Relaxed structures from a DFT study of N on Si's site at the Si core of the Lomer edge dislocation in SiC (F-43m)

They can include metastable forms and reference structures, such as a clean host or a free molecule. Learned potentials proposed many of the starting structures, and made any amorphous part.

The defect in the dipole's cell (C280NSi279, charge -1), relaxed in r2SCAN:
560
Lattice="15.3561 -15.482 -1.5404 15.3562 15.482 1.5401 0 0 12.3218" pbc="T T T"
Si 15.32 -13.824 -0.001
C 13.92 -12.656 0
C 16.974 -12.73 -0.003
Si 18.834 -9.455 -0.015
Si 15.749 -9.401 -0.005
Si 12.737 -9.321 -0.001
Si 9.728 -9.208 0.003
C 20.432 -8.354 -0.009
C 14.276 -8.266 -0.004
C 17.317 -8.311 -0.01
C 8.187 -8.198 0.006
C 11.27 -8.209 0
Si 6.644 -5.158 0.013
Si 9.711 -5.159 0.002
Si 12.71 -5.056 -0.01
Si 15.717 -4.986 -0.004
Si 18.811 -4.947 -0.004
Si 21.962 -4.878 -0.004
Si 25.123 -4.877 -0.002
C 8.187 -4.188 0.005
C 5.153 -4.092 0.035
C 11.169 -4.038 -0.019
C 14.148 -3.901 -0.004
C 17.203 -3.858 -0.003
C 20.332 -3.789 -0.003
C 26.75 -3.79 -0.001
C 23.542 -3.691 -0.002
Si 7.003 -1.081 0.008
Si 9.292 -1.024 -0.011
Si 4.191 -0.694 -0.005
Si 12.166 -0.667 -0.003
Si 1.139 -0.587 0
Si 15.231 -0.579 -0.001
Si 18.344 -0.515 0
Si 28.742 -0.516 0.001
Si 21.545 -0.365 0.001
Si 25.542 -0.365 0.001
C 15.072 -14.909 1.541
Si 14.076 -11.566 1.54
Si 17.126 -11.636 1.536
C 18.761 -10.561 1.531
C 15.666 -10.492 1.538
C 12.678 -10.376 1.542
Si 8.186 -7.182 1.547
Si 11.269 -7.187 1.542
Si 14.28 -7.193 1.535
Si 17.322 -7.197 1.534
Si 20.432 -7.205 1.533
Si 23.543 -7.205 1.534
C 9.736 -6.182 1.545
C 12.77 -6.112 1.533
C 15.783 -6.083 1.535
C 18.863 -6.075 1.535
C 21.985 -6.033 1.535
Si 8.177 -3.176 1.54
Si 11.107 -3.01 1.532
Si 14.026 -2.817 1.537
Si 17.085 -2.757 1.538
Si 20.249 -2.665 1.539
Si 26.836 -2.665 1.54
Si 23.543 -2.536 1.539
C 9.593 -2.044 1.528
C 3.933 -1.766 1.545
C 12.434 -1.754 1.536
C 15.454 -1.669 1.538
C 18.551 -1.612 1.54
C 28.533 -1.612 1.541
C 21.767 -1.48 1.54
C 25.319 -1.48 1.541
Si 6.232 1.423 1.525
Si 10.132 1.437 1.532
Si 3.055 1.589 1.534
Si 13.319 1.599 1.537
Si 16.411 1.662 1.541
Si 19.435 1.757 1.543
Si 27.653 1.757 1.541
Si 22.255 2.084 1.544
Si 24.834 2.084 1.543
C 8.196 2.413 1.532
C 4.785 2.652 1.529
C 11.592 2.658 1.536
C 14.758 2.757 1.54
C 17.812 2.827 1.543
C 20.7 3.045 1.545
C 26.388 3.045 1.543
C 23.544 3.32 1.545
Si 6.623 5.942 1.529
Si 9.755 5.949 1.534
Si 12.903 6.039 1.537
Si 15.983 6.083 1.543
Si 18.993 6.162 1.546
Si 22.001 6.275 1.546
C 8.187 7.114 1.533
C 11.3 7.133 1.537
C 14.416 7.176 1.541
C 17.452 7.214 1.546
C 20.459 7.272 1.549
Si 12.915 10.535 1.54
Si 16.001 10.49 1.546
C 14.517 11.621 1.542
C 17.56 11.565 1.549
C 6.639 -6.183 1.554
Si 5.254 -3.028 1.556
C 6.766 -2.053 1.582
Si 18.988 10.396 1.561
Si 15.321 -13.823 3.081
C 13.92 -12.655 3.081
C 16.974 -12.728 3.078
Si 15.747 -9.399 3.079
Si 18.83 -9.447 3.075
Si 12.737 -9.32 3.083
Si 9.729 -9.207 3.086
C 20.431 -8.351 3.074
C 14.275 -8.263 3.079
C 17.314 -8.307 3.077
C 8.188 -8.197 3.09
C 11.27 -8.208 3.086
Si 6.649 -5.163 3.092
Si 9.722 -5.162 3.083
Si 12.727 -5.069 3.077
Si 15.725 -4.989 3.077
Si 18.815 -4.948 3.077
Si 21.963 -4.878 3.077
Si 25.124 -4.877 3.078
C 8.188 -4.181 3.086
C 5.176 -4.067 3.104
C 11.193 -4.058 3.075
C 14.159 -3.905 3.078
C 17.209 -3.86 3.078
C 20.335 -3.79 3.078
C 26.751 -3.79 3.08
C 23.543 -3.691 3.079
Si 7.035 -1.039 3.083
Si 9.331 -1.036 3.067
Si 4.184 -0.682 3.078
Si 12.188 -0.675 3.075
Si 1.134 -0.585 3.081
Si 15.241 -0.582 3.079
Si 18.348 -0.515 3.08
Si 28.739 -0.516 3.081
Si 21.547 -0.365 3.081
Si 25.541 -0.365 3.081
C 5.897 0.38 3.07
C 10.475 0.381 3.072
C 2.804 0.512 3.079
C 13.571 0.516 3.078
C 16.659 0.575 3.081
C 19.757 0.671 3.082
C 27.33 0.671 3.082
C 22.725 1.066 3.083
C 24.363 1.066 3.083
Si 8.191 3.58 3.068
Si 4.909 3.761 3.066
Si 11.467 3.764 3.075
Si 14.606 3.85 3.081
Si 17.656 3.917 3.084
Si 20.608 4.099 3.086
Si 26.479 4.099 3.083
Si 23.544 4.287 3.085
C 6.598 4.787 3.07
C 9.781 4.791 3.073
C 12.971 4.924 3.079
C 16.066 4.992 3.085
C 19.053 5.106 3.087
C 22.013 5.267 3.087
C 25.075 5.268 3.085
Si 11.298 8.282 3.078
Si 14.407 8.288 3.083
Si 17.441 8.279 3.093
Si 20.457 8.294 3.092
C 18.943 9.348 3.102
C 9.743 9.45 3.077
C 12.865 9.408 3.08
C 15.941 9.395 3.087
Si 14.642 12.723 3.082
Si 17.697 12.655 3.083
C 16.272 13.809 3.083
C 15.079 -14.909 4.621
Si 14.08 -11.568 4.622
Si 17.133 -11.64 4.621
C 18.769 -10.568 4.617
C 15.671 -10.494 4.621
C 12.681 -10.378 4.623
Si 8.186 -7.181 4.631
Si 11.267 -7.183 4.627
Si 14.281 -7.194 4.622
Si 17.322 -7.195 4.619
Si 20.433 -7.204 4.616
Si 23.545 -7.204 4.615
C 6.642 -6.174 4.638
C 9.729 -6.17 4.632
C 12.771 -6.113 4.623
C 15.783 -6.082 4.62
C 18.864 -6.074 4.618
C 21.987 -6.033 4.617
Si 8.183 -3.166 4.617
Si 5.26 -3.011 4.636
Si 11.118 -3.014 4.614
Si 14.031 -2.818 4.618
Si 17.088 -2.757 4.619
Si 20.251 -2.666 4.619
Si 26.838 -2.665 4.621
Si 23.544 -2.536 4.62
C 6.77 -2.043 4.612
C 9.605 -2.046 4.606
C 3.936 -1.757 4.625
C 12.44 -1.754 4.617
C 15.457 -1.669 4.619
C 18.553 -1.612 4.62
C 28.535 -1.612 4.622
C 21.768 -1.481 4.621
C 25.32 -1.48 4.621
Si 6.235 1.442 4.598
Si 10.137 1.439 4.61
Si 3.056 1.594 4.617
Si 13.321 1.599 4.617
Si 16.412 1.661 4.621
Si 19.436 1.757 4.623
Si 27.653 1.756 4.622
Si 22.255 2.084 4.624
Si 24.834 2.084 4.623
C 8.192 2.421 4.607
C 4.781 2.662 4.605
C 11.593 2.66 4.614
C 14.759 2.757 4.62
C 17.813 2.827 4.623
C 20.701 3.044 4.625
C 26.389 3.045 4.623
C 23.545 3.32 4.624
Si 6.622 5.948 4.611
Si 9.756 5.952 4.613
Si 12.903 6.04 4.62
Si 15.984 6.084 4.628
Si 18.994 6.161 4.63
Si 22.003 6.274 4.629
C 8.188 7.116 4.614
C 11.301 7.135 4.617
C 14.418 7.177 4.624
C 17.455 7.215 4.636
C 20.461 7.272 4.634
Si 18.999 10.407 4.636
Si 12.916 10.535 4.621
Si 16.005 10.492 4.625
C 14.521 11.622 4.623
C 17.57 11.573 4.628
Si 7.059 -1.01 6.114
Si 9.329 -1.029 6.136
C 5.911 0.393 6.124
Si 8.193 3.593 6.144
C 6.6 4.79 6.149
Si 15.335 -13.824 6.162
C 13.929 -12.659 6.162
C 16.994 -12.739 6.162
Si 18.834 -9.451 6.158
Si 15.75 -9.401 6.161
Si 12.737 -9.32 6.163
Si 9.729 -9.209 6.166
C 20.434 -8.353 6.156
C 14.276 -8.266 6.162
C 17.317 -8.309 6.159
C 8.188 -8.199 6.169
C 11.269 -8.208 6.166
Si 6.652 -5.153 6.179
Si 9.713 -5.147 6.172
Si 12.719 -5.062 6.164
Si 15.721 -4.986 6.16
Si 18.814 -4.947 6.159
Si 21.964 -4.878 6.158
Si 25.125 -4.877 6.159
C 8.174 -4.153 6.172
C 5.22 -4.011 6.212
C 11.181 -4.044 6.167
C 14.153 -3.902 6.161
C 17.206 -3.858 6.16
C 20.334 -3.789 6.159
C 26.755 -3.789 6.161
C 23.544 -3.691 6.16
Si 4.202 -0.673 6.162
Si 12.18 -0.669 6.156
Si 1.143 -0.583 6.163
Si 15.236 -0.58 6.159
Si 18.346 -0.515 6.161
Si 28.745 -0.516 6.162
Si 21.547 -0.365 6.162
Si 25.543 -0.365 6.162
C 10.471 0.387 6.151
C 2.814 0.513 6.159
C 13.566 0.517 6.158
C 16.656 0.575 6.161
C 19.756 0.67 6.163
C 27.334 0.671 6.162
C 22.726 1.065 6.163
C 24.365 1.066 6.163
Si 4.921 3.75 6.153
Si 11.463 3.761 6.157
Si 14.603 3.848 6.163
Si 17.655 3.915 6.165
Si 20.609 4.097 6.166
Si 26.481 4.097 6.164
Si 23.545 4.286 6.165
C 9.782 4.795 6.151
C 12.968 4.921 6.16
C 16.064 4.988 6.166
C 19.053 5.103 6.168
C 22.014 5.265 6.168
C 25.076 5.266 6.166
Si 11.301 8.282 6.159
Si 14.412 8.29 6.164
Si 17.454 8.292 6.176
Si 20.463 8.297 6.175
C 12.869 9.41 6.162
C 15.95 9.401 6.167
C 18.966 9.375 6.188
C 9.745 9.45 6.159
Si 14.646 12.725 6.163
Si 17.702 12.662 6.166
C 16.275 13.811 6.163
C 15.107 -14.91 7.702
Si 14.083 -11.569 7.701
Si 17.14 -11.643 7.699
C 18.779 -10.577 7.695
C 15.675 -10.497 7.7
C 12.683 -10.379 7.702
Si 8.184 -7.182 7.709
Si 11.263 -7.182 7.705
Si 14.279 -7.193 7.702
Si 17.322 -7.195 7.698
Si 20.434 -7.204 7.696
Si 23.545 -7.205 7.697
C 6.64 -6.177 7.713
C 9.726 -6.17 7.708
C 12.768 -6.112 7.703
C 15.781 -6.081 7.7
C 18.863 -6.074 7.698
C 21.987 -6.033 7.697
Si 8.169 -3.15 7.715
Si 11.084 -2.993 7.708
Si 14.015 -2.814 7.7
Si 17.08 -2.755 7.7
Si 20.248 -2.665 7.7
Si 26.842 -2.665 7.702
Si 23.544 -2.536 7.7
C 9.565 -2.016 7.702
C 3.955 -1.753 7.707
C 12.416 -1.749 7.698
C 15.444 -1.667 7.7
C 18.547 -1.611 7.701
C 28.543 -1.611 7.702
C 21.766 -1.48 7.701
C 25.323 -1.48 7.702
Si 6.315 1.415 7.666
Si 10.087 1.451 7.684
Si 3.09 1.585 7.703
Si 13.301 1.6 7.698
Si 16.404 1.661 7.702
Si 19.433 1.756 7.703
Si 27.66 1.756 7.702
Si 22.256 2.083 7.704
Si 24.836 2.083 7.704
C 8.202 2.431 7.671
C 4.82 2.63 7.691
C 11.575 2.652 7.697
C 14.749 2.752 7.702
C 17.808 2.825 7.704
C 20.7 3.042 7.706
C 26.392 3.043 7.704
C 23.546 3.318 7.705
Si 6.626 5.945 7.693
Si 9.756 5.95 7.695
Si 12.904 6.04 7.7
Si 15.985 6.084 7.705
Si 18.995 6.16 7.708
Si 22.003 6.272 7.708
C 8.189 7.116 7.695
C 11.302 7.133 7.699
C 14.419 7.177 7.703
C 17.457 7.216 7.71
C 20.462 7.27 7.711
Si 19.027 10.437 7.731
Si 12.921 10.536 7.702
Si 16.015 10.496 7.707
C 14.528 11.624 7.704
C 17.582 11.581 7.71
Si 5.321 -2.941 7.776
C 6.847 -1.871 7.752
N 7.31 -0.738 8.664
C 6.185 0.204 9.134
Si 15.336 -13.826 9.241
C 13.93 -12.659 9.241
C 16.998 -12.741 9.236
Si 18.836 -9.454 9.231
Si 15.75 -9.401 9.238
Si 12.737 -9.321 9.242
Si 9.728 -9.209 9.245
C 20.434 -8.355 9.234
C 14.276 -8.266 9.24
C 17.318 -8.31 9.236
C 8.187 -8.199 9.247
C 11.269 -8.21 9.242
Si 9.701 -5.146 9.249
Si 12.71 -5.059 9.242
Si 15.715 -4.984 9.239
Si 18.811 -4.947 9.238
Si 21.962 -4.877 9.238
Si 25.124 -4.877 9.239
C 8.168 -4.159 9.247
C 11.17 -4.043 9.24
C 14.144 -3.899 9.24
C 17.201 -3.857 9.239
C 20.332 -3.789 9.239
C 26.753 -3.789 9.241
C 23.543 -3.69 9.24
Si 9.068 -1.01 9.177
Si 12.11 -0.677 9.237
Si 1.176 -0.591 9.245
Si 15.212 -0.581 9.24
Si 18.338 -0.515 9.241
Si 28.755 -0.517 9.243
Si 21.544 -0.365 9.242
Si 25.546 -0.366 9.242
C 10.303 0.378 9.227
C 2.901 0.496 9.241
C 13.512 0.516 9.238
C 16.637 0.575 9.242
C 19.749 0.67 9.243
C 27.343 0.671 9.242
C 22.725 1.065 9.244
C 24.366 1.065 9.244
Si 8.197 3.579 9.229
Si 4.935 3.732 9.226
Si 11.461 3.758 9.236
Si 14.601 3.848 9.241
Si 17.654 3.915 9.245
Si 20.608 4.097 9.246
Si 26.483 4.097 9.244
Si 23.545 4.285 9.246
C 6.607 4.781 9.232
C 9.781 4.789 9.235
C 12.967 4.92 9.239
C 16.063 4.989 9.244
C 19.052 5.102 9.247
C 22.014 5.264 9.247
C 25.077 5.264 9.245
Si 11.3 8.282 9.239
Si 14.412 8.29 9.243
Si 17.452 8.29 9.248
C 12.869 9.409 9.242
C 15.949 9.4 9.245
C 9.745 9.45 9.239
Si 14.654 12.726 9.245
C 16.291 13.812 9.244
Si 6.643 -5.151 9.255
C 5.182 -4.047 9.265
Si 4.306 -0.729 9.262
Si 20.462 8.296 9.251
C 18.961 9.368 9.254
Si 17.72 12.663 9.252
C 9.511 -1.989 10.731
Si 6.346 1.325 10.744
C 4.847 2.581 10.735
C 15.076 -14.91 10.782
Si 14.08 -11.569 10.78
Si 17.136 -11.645 10.773
C 18.78 -10.585 10.761
C 15.673 -10.497 10.777
C 12.681 -10.379 10.781
Si 8.182 -7.181 10.787
Si 11.263 -7.184 10.781
Si 14.278 -7.193 10.779
Si 17.321 -7.195 10.775
Si 20.432 -7.205 10.775
Si 23.543 -7.206 10.776
C 6.637 -6.178 10.791
C 9.728 -6.176 10.782
C 12.767 -6.113 10.778
C 15.78 -6.081 10.778
C 18.862 -6.074 10.777
C 21.986 -6.033 10.777
Si 8.106 -3.133 10.791
Si 5.26 -3.015 10.827
Si 11.046 -2.974 10.761
Si 14.003 -2.812 10.778
Si 17.075 -2.755 10.779
Si 20.246 -2.665 10.78
Si 26.838 -2.665 10.782
Si 23.543 -2.536 10.78
C 3.914 -1.781 10.795
C 12.399 -1.747 10.777
C 15.436 -1.666 10.78
C 18.543 -1.611 10.781
C 28.536 -1.612 10.783
C 21.764 -1.48 10.782
C 25.32 -1.48 10.782
Si 10.094 1.443 10.776
Si 3.092 1.575 10.772
Si 13.301 1.599 10.779
Si 16.403 1.661 10.782
Si 19.432 1.757 10.784
Si 27.66 1.756 10.783
Si 22.255 2.083 10.785
Si 24.836 2.083 10.785
C 8.217 2.402 10.779
C 11.578 2.648 10.773
C 14.749 2.752 10.78
C 17.808 2.825 10.784
C 20.699 3.043 10.786
C 26.392 3.043 10.784
C 23.545 3.319 10.786
Si 6.627 5.941 10.773
Si 9.755 5.948 10.777
Si 12.903 6.039 10.779
Si 15.984 6.084 10.783
Si 18.994 6.161 10.787
Si 22.002 6.273 10.787
C 8.189 7.114 10.776
C 11.301 7.133 10.779
C 14.418 7.177 10.782
C 17.455 7.215 10.786
C 20.46 7.271 10.79
Si 19.008 10.42 10.794
Si 12.918 10.536 10.782
Si 16.009 10.494 10.786
C 14.523 11.622 10.783
C 17.571 11.574 10.788
C 6.717 -2.08 10.897
C 5.902 0.369 12.325
C 10.459 0.384 12.315
C 2.811 0.506 12.321
C 13.56 0.516 12.319
C 16.653 0.575 12.322
C 19.754 0.671 12.323
C 27.332 0.671 12.323
C 22.724 1.066 12.325
C 24.363 1.066 12.325
Si 8.195 3.575 12.314
Si 4.936 3.722 12.292
Si 11.463 3.758 12.315
Si 14.603 3.848 12.32
Si 17.654 3.916 12.324
Si 20.608 4.098 12.326
Si 26.481 4.097 12.324
Si 23.544 4.286 12.326
C 6.605 4.777 12.309
C 9.781 4.788 12.316
C 12.968 4.92 12.318
C 16.064 4.989 12.323
C 19.052 5.104 12.327
C 22.013 5.266 12.328
C 25.076 5.266 12.325
Si 11.299 8.281 12.319
Si 14.408 8.289 12.323
Si 17.446 8.285 12.327
Si 20.458 8.297 12.33
C 9.743 9.45 12.319
C 12.866 9.409 12.321
C 15.943 9.397 12.325
C 18.951 9.36 12.33
Si 14.645 12.725 12.323
Si 17.699 12.654 12.332
C 16.273 13.807 12.325
